Ti2Mo13 [P-1] was studied in r2SCAN, where its N(EF) equals 0.50 per eV per atom.
monoclinic SrTiVO₅ [C2/c] was studied in HSE06, where its calculated E_gap equals 1.74 eV.
orthorhombic VCoNi₆ [Amm2] was studied in r2SCAN+SOC, where its orbital magnetic moment of vanadium with spins along the b axis equals -0.012 μB, its orbital magnetic moment of cobalt with spins along the b axis equals 0.059 μB, its m_orb(V) for M ∥ c equals -0.007 μB and its m_orb(Co) for M ∥ c equals 0.061 μB.
TaV2InC2 [P63/mmc] was studied in r2SCAN, where its ΔEf equals -0.54 eV/atom.
Within r2SCAN+SOC, trigonal Cs₃AcV₂S₈ [P-3m1] is found to have a valence-band spin splitting of 0.00 meV, a linear-in-k valence-band spin-splitting parameter of 0.00 eV Å, a conduction-electron spin splitting of 0.00 meV and a conduction-band spin-splitting coefficient α of 0.00 eV Å.
Within r2SCAN, monoclinic Ca₂Y₃Pt₂ [C2/m] is found to have an incompressibility of 47 GPa.
Within r2SCAN, tetragonal VRu₂Pd [P4/mmm] is found to have an energy width ΔE of the hyperbolic window of 0.00 eV and a mean imaginary dielectric constant ε₂ due to interband transitions at wavelengths of 800 to 2500 nm of 69.
Within r2SCAN, monoclinic Ag₂Sn₃Se₆ [C2/m] is found to have a free-carrier plasma frequency of 3.51 eV, a Fermi-surface rms average of vF of 6.71 ×10⁵ m/s, a ρλ of 28.3 ×10⁻¹⁶ Ω m², a lowest plasma frequency ωp of 3.11 eV, a maximum plasma frequency of 3.95 eV and a ρλ along the most favorable axis of 22.8 ×10⁻¹⁶ Ω m².
Within r2SCAN, tetragonal MoPd₄ [I4/m] is found to have a 450 nm reflectance of 70 %, a 550 nm reflectance of 74 %, a 633 nm reflectance of 71 % and a 650 nm reflectance of 69 %.
orthorhombic Sn₃BiAs₄ [Cmmm] was studied in r2SCAN+rVV10, where its ε2^inter(0.5 eV) equals 178, its ε2^inter(0.75 eV) equals 51, its ε2^inter(1 eV) equals 20, its ε2^inter(1.25 eV) equals 33, its ε2^inter(1.5 eV) equals 59 and its ε2^inter(2 eV) equals 36.
orthorhombic Ti₃NbIr₂ [Cmmm] was studied in r2SCAN, where its elastic stiffness constant C11 equals 319 GPa, its elastic stiffness constant C12 equals 162 GPa, its elastic stiffness constant C13 equals 141 GPa, its elastic stiffness constant C22 equals 328 GPa, its elastic stiffness constant C23 equals 134 GPa and its elastic stiffness constant C33 equals 356 GPa.
Within r2SCAN+U+rVV10, monoclinic Tl₃MoCl₇ [Cm] is found to have a modulus of the Mo atomic spin moment with SO coupling of 1.47 μB.
monoclinic Ba₂HOI [C2/m] was studied in r2SCAN+rVV10, where its energy separation between the two highest valence bands equals 0.13 eV.
trigonal Ni₃Cu₂Al [P-3m1] was studied in r2SCAN, where its average volume per atom equals 11.1 Å³/atom.
Within r2SCAN, monoclinic sodium antimonite (NaSbO₂) [C2/c] is found to have an electron effective mass of 0.42 m0.
Within r2SCAN+SOC, FrAcF4 [P4/mmm] is found to have a r2SCAN-calculated gap including spin-orbit effects of 6.03 eV.
Within HSE06, orthorhombic ScNiAs [Pnma] is found to have a calculated E_gap of 0.00 eV.
monoclinic Na₂ZrSnS₄ [P2/m] was studied in r2SCAN, where its minimum Zr–S interatomic distance equals 2.56 Å, its minimum Sn–S interatomic distance equals 2.80 Å and its minimum Na–S interatomic distance equals 2.82 Å.
monoclinic PbMgMn₂Cl₈ [P2/m] was studied in r2SCAN+U+rVV10, where its modulus of the Mn atomic spin moment with SO coupling equals 4.51 μB.
monoclinic MgNi₂TeO₆ [P2₁/c] was studied in r2SCAN+U, where its absolute value of eQV_zz/h at the nickel nucleus equals 16.2 MHz, its highest Ni NQR frequency equals 8.58 MHz, its electric field gradient Vzz at Te equals 4.50 ×10²¹ V/m² and its Te-site field-gradient asymmetry parameter equals 0.82.
Within r2SCAN, cubic Pd₃S₄ [Fd-3m] is found to have a free-carrier plasma frequency of 1.89 eV, a Fermi-surface rms average of vF of 2.99 ×10⁵ m/s and a ρλ of 43.7 ×10⁻¹⁶ Ω m².
Within r2SCAN+U, tetragonal CuMnGaO₄ [P4₁22] is found to have a net spin moment of 0.43 μB/atom.
Within r2SCAN, orthorhombic ScMgPt [Cmcm] is found to have an average volume per atom of 18.6 Å³/atom.
Within r2SCAN, tetragonal MgTa₄Ir₅ [P4/mmm] is found to have an ε2^inter(0.5 eV) of 45, an ε2^inter(0.75 eV) of 20, an ε2^inter(1 eV) of 11, an ε2^inter(1.25 eV) of 8.9, an ε2^inter(1.5 eV) of 12 and an ε2^inter(2 eV) of 18.
Within r2SCAN+rVV10, La3BSe6 [Cmc21] is found to have a ΔEf of -1.73 eV/atom.
columbite-type cadmium metavanadate was studied in r2SCAN, where its mean atoms-in-molecules (AIM) basin volume for Cd equals 13.5 Å3, its mean atoms-in-molecules (AIM) basin volume for V equals 6.5 Å3 and its mean atoms-in-molecules (AIM) basin volume for O equals 12.2 Å3.
Y4SeS3 [P63/mmc] was studied in r2SCAN, where its elastic stiffness constant C11 equals 139 GPa, its elastic stiffness constant C12 equals 67.7 GPa, its elastic stiffness constant C13 equals 72.3 GPa, its elastic stiffness constant C33 equals 144 GPa and its elastic stiffness constant C44 equals 75.8 GPa.
Within r2SCAN, hexagonal Zr₃Ti₂Ir₃ [P6₃/mcm] is found to have a Zr 4d projected DOS at the Fermi level (states/eV per Zr atom) of 0.83, a Ti 3d projected DOS at the Fermi level (states/eV per Ti atom) of 1.04 and an Ir 5d projected DOS at the Fermi level (states/eV per Ir atom) of 0.21.
Cs2Yb2AsP [P4mm] was studied in r2SCAN+rVV10, where its free-carrier plasma frequency equals 0.64 eV, its Fermi-surface rms average of vF equals 1.44 ×10⁵ m/s, its ρλ equals 367 ×10⁻¹⁶ Ω m², its lowest plasma frequency ωp equals 0.48 eV, its maximum plasma frequency equals 0.70 eV and its ρλ along the most favorable axis equals 304 ×10⁻¹⁶ Ω m².
Within r2SCAN, HfZrMoPt [P4mm] is found to have a Re εr at 633 nm wavelength of 2.5 and an imaginary relative permittivity (2nk) at 633 nm of 24.
Within r2SCAN, tetragonal Ti₂PtCu [I4/mmm] is found to have a titanium 3d occupation number per atom of 2.9, a centre of gravity of the occupied Ti 3d states with respect to the Fermi energy of -1.91 eV, a platinum 5d occupation number per atom of 8.9, a centre of gravity of the occupied Pt 5d states with respect to the Fermi energy of -4.19 eV, a copper 3d occupation number per atom of 9.6 and a centre of gravity of the occupied Cu 3d states with respect to the Fermi energy of -3.39 eV.
Within r2SCAN+rVV10 shifted to the HSE06 gap, triclinic C₁₃H₆F₅NO₂ [P-1] is found to have a n(0) of 1.82, a clamped-ion dielectric permittivity ε(∞) of 3.31, a n(589 nm) of 1.90, a birefringence Δn at long wavelengths of 0.600, an optical birefringence at 589 nm of 0.726 and an Abbe number of 12.